Simulation summary

A periodically ordered alloy containing 1 Ga_Si per 16 Si lattice sites in Si [No. 227] (neutral Si15Ga supercell, space group F-43m, (111)[11-2] shear, all other stress components relaxed) was studied in r2SCAN, where its true shear stress (at 21% shear strain) equals 7.50 GPa, its true shear stress (at 24.5% shear strain) equals 7.92 GPa, its true shear stress (at 28% shear strain) equals 8.23 GPa, its true shear stress (at 31.5% shear strain) equals 8.47 GPa, its true shear stress (at 35% shear strain) equals 8.44 GPa and its true shear stress (at 38.5% shear strain) equals 8.37 GPa.